Simulation summary

When XeCl2 in Ibam is calculated with DFT-r2SCAN, the phonon frequency ω of the strongest Raman-active mode with ω > 50 cm⁻¹ is 501 cm-1, the dS/dΩ of the strongest Raman line with ω > 50 cm⁻¹ is 2349.0 10⁻⁹ per cm and steradian, the total Raman efficiency S_tot for shifts above 50 cm⁻¹ without LO lines is 4431.5 10⁻⁹ per cm and steradian, the area fraction of the most intense Raman band among all bands above 50 cm⁻¹ (excluding longitudinal modes) is 53 % and the ω_max(Γ) without LO-TO splitting is 501 cm-1. When NaN3 in I4/mcm is calculated with DFT-r2SCAN, the phonon frequency ω of the strongest Raman-active mode with ω > 50 cm⁻¹ is 150 cm-1, the dS/dΩ of the strongest Raman line with ω > 50 cm⁻¹ is 404.9 10⁻⁹ per cm and steradian, the total Raman efficiency S_tot for shifts above 50 cm⁻¹ without LO lines is 879.9 10⁻⁹ per cm and steradian, the area fraction of the most intense Raman band among all bands above 50 cm⁻¹ (excluding longitudinal modes) is 46 % and the ω_max(Γ) without LO-TO splitting is 2127 cm-1. When Ca2YOF5 in #156 is calculated with DFT-r2SCAN, the phonon frequency ω of the strongest Raman-active mode with ω > 50 cm⁻¹ is 410 cm-1, the dS/dΩ of the strongest Raman line with ω > 50 cm⁻¹ is 26.0 10⁻⁹ per cm and steradian, the total Raman efficiency S_tot for shifts above 50 cm⁻¹ without LO lines is 72.7 10⁻⁹ per cm and steradian, the area fraction of the most intense Raman band among all bands above 50 cm⁻¹ (excluding longitudinal modes) is 36 % and the ω_max(Γ) without LO-TO splitting is 468 cm-1. We ran DFT-r2SCAN on AcScSe2S in #63 and found that its phonon frequency ω of the strongest Raman-active mode with ω > 50 cm⁻¹ is 233 cm-1, its dS/dΩ of the strongest Raman line with ω > 50 cm⁻¹ is 536.2 10⁻⁹ per cm and steradian, its total Raman efficiency S_tot for shifts above 50 cm⁻¹ without LO lines is 1390.2 10⁻⁹ per cm and steradian, its area of the dominant Raman line normalised to that of the whole spectrum is 39 % and its ω_max(Γ) without LO-TO splitting is 314 cm-1.